First-principles data

- ZrCrRuAl (No. 216): r²SCAN average Bader volume of Zr 13.3 Å3, average Bader volume of Cr 14.6 Å3, average Bader volume of Ru 24.6 Å3, average Bader volume of Al 10.4 Å3
- YRh2 (No. 194): r²SCAN average Bader volume of Y 14.6 Å3, average Bader volume of Rh 19.1 Å3
- CaCu6Sn6 (No. 71): r²SCAN average Bader volume of Ca 13.7 Å3, average Bader volume of Cu 14.5 Å3, average Bader volume of Sn 23.2 Å3
- TlBiGeS4 (P21/c): r2SCAN+rVV10 average Bader volume of Tl 30.1 Å3, average Bader volume of Bi 21.9 Å3, average Bader volume of Ge 12.1 Å3, average Bader volume of S 28.6 Å3
- CrPt8Cu2 (C2/m): r²SCAN average Bader volume of Cr 9.3 Å3, average Bader volume of Pt 16.2 Å3, average Bader volume of Cu 10.3 Å3
- Ca2MgPt2Ge3 (No. 8): r²SCAN average Bader volume of Ca 13.5 Å3, average Bader volume of Mg 7.1 Å3, average Bader volume of Pt 28.0 Å3, average Bader volume of Ge 21.8 Å3
- AgBi2Se3F (No. 11): r²SCAN average Bader volume of Ag 19.6 Å3, average Bader volume of Bi 22.9 Å3, average Bader volume of Se 31.0 Å3, average Bader volume of F 14.7 Å3
- Fr2LiGaF6 (P-3m1): r²SCAN average Bader volume of Fr 38.5 Å3, average Bader volume of Li 2.9 Å3, average Bader volume of Ga 6.4 Å3, average Bader volume of F 15.4 Å3
- V2Pd2Pt (No. 65): r²SCAN average Bader volume of V 10.0 Å3, average Bader volume of Pd 17.4 Å3, average Bader volume of Pt 18.7 Å3
- TiZn (P4/mmm): r²SCAN average Bader volume of Ti 12.2 Å3, average Bader volume of Zn 18.5 Å3
- HfMnFeAl (F-43m): r²SCAN average Bader volume of Hf 14.4 Å3, average Bader volume of Mn 16.1 Å3, average Bader volume of Fe 17.3 Å3, average Bader volume of Al 11.8 Å3
- Y2Ir5Zn5 (No. 47): r²SCAN average Bader volume of Y 15.3 Å3, average Bader volume of Ir 21.4 Å3, average Bader volume of Zn 12.3 Å3
- NaFe(SO4)2 (C2/m): r2SCAN+U average Bader volume of Na 9.0 Å3, average Bader volume of Fe 7.5 Å3, average Bader volume of S 3.5 Å3, average Bader volume of O 15.3 Å3
- La2RhIr3Si4 (No. 115): r²SCAN average Bader volume of La 20.0 Å3, average Bader volume of Rh 18.4 Å3, average Bader volume of Ir 21.6 Å3, average Bader volume of Si 13.3 Å3
- Mg2Pd5Sb (Pbam): r²SCAN average Bader volume of Mg 5.5 Å3, average Bader volume of Pd 19.6 Å3, average Bader volume of Sb 18.8 Å3
- LiCoAlF6 (No. 102): r2SCAN+U average Bader volume of Li 2.9 Å3, average Bader volume of Co 9.1 Å3, average Bader volume of Al 3.0 Å3, average Bader volume of F 12.9 Å3
- CsLuFeSe3 (No. 11): r2SCAN+rVV10 average Bader volume of Cs 37.1 Å3, average Bader volume of Lu 14.4 Å3, average Bader volume of Fe 13.4 Å3, average Bader volume of Se 35.8 Å3
- K2DySbTe4 (No. 10): r2SCAN+rVV10 average Bader volume of K 22.5 Å3, average Bader volume of Dy 18.1 Å3, average Bader volume of Sb 25.1 Å3, average Bader volume of Te 47.9 Å3
- CsH3As4O12 (No. 1): r²SCAN average Bader volume of Cs 35.9 Å3, average Bader volume of H 1.7 Å3, average Bader volume of As 6.8 Å3, average Bader volume of O 15.8 Å3
- ScCoIr (No. 74): r²SCAN average Bader volume of Sc 10.5 Å3, average Bader volume of Co 13.1 Å3, average Bader volume of Ir 22.0 Å3
- AgPO3 (P21/c): r²SCAN average Bader volume of Ag 20.1 Å3, average Bader volume of P 2.8 Å3, average Bader volume of O 14.4 Å3
- V3Se4S2 (P-6m2): r2SCAN+rVV10 average Bader volume of V 9.5 Å3, average Bader volume of Se 26.4 Å3, average Bader volume of S 23.4 Å3
- BaAuZn (P63/mmc): r²SCAN average Bader volume of Ba 28.0 Å3, average Bader volume of Au 33.6 Å3, average Bader volume of Zn 22.0 Å3
- BeMnPaO5 (No. 15): r2SCAN+U average Bader volume of Be 1.4 Å3, average Bader volume of Mn 8.8 Å3, average Bader volume of Pa 15.2 Å3, average Bader volume of O 12.6 Å3
- Ni2RhCu (No. 8): r²SCAN average Bader volume of Ni 10.8 Å3, average Bader volume of Rh 14.5 Å3, average Bader volume of Cu 10.8 Å3
- Ba5In2Bi (No. 140): r²SCAN average Bader volume of Ba 36.6 Å3, average Bader volume of In 52.2 Å3, average Bader volume of Bi 66.4 Å3
- La2MnPt4Sb3 (No. 115): r²SCAN average Bader volume of La 22.6 Å3, average Bader volume of Mn 13.7 Å3, average Bader volume of Pt 24.6 Å3, average Bader volume of Sb 21.3 Å3
- Sc2RhCu (No. 225): r²SCAN average Bader volume of Sc 10.8 Å3, average Bader volume of Rh 26.2 Å3, average Bader volume of Cu 19.3 Å3
- Er6MnTe2 (No. 189): r2SCAN+rVV10 average Bader volume of Er 21.4 Å3, average Bader volume of Mn 30.7 Å3, average Bader volume of Te 37.4 Å3
- NaLiNpSe3 (No. 11): r2SCAN+rVV10 average Bader volume of Na 9.3 Å3, average Bader volume of Li 4.1 Å3, average Bader volume of Np 20.3 Å3, average Bader volume of Se 37.0 Å3
- Rb2AgEuF6 (P-1): r²SCAN average Bader volume of Rb 26.5 Å3, average Bader volume of Ag 19.1 Å3, average Bader volume of Eu 15.2 Å3, average Bader volume of F 16.8 Å3
- ZrTi2Ni2Pd2As4 (No. 6): r²SCAN average Bader volume of Zr 13.6 Å3, average Bader volume of Ti 10.5 Å3, average Bader volume of Ni 12.8 Å3, average Bader volume of Pd 17.7 Å3, average Bader volume of As 20.5 Å3